Calculated properties

wurtzite AlN (space group P63mc), (O_{N}–V_{N}) defect complex, charge state -2, Cs symmetry by HSE06 at r2SCAN's lattice -> mean distance from O to 2 Al neighbours (for the defect's O) 1.808 Å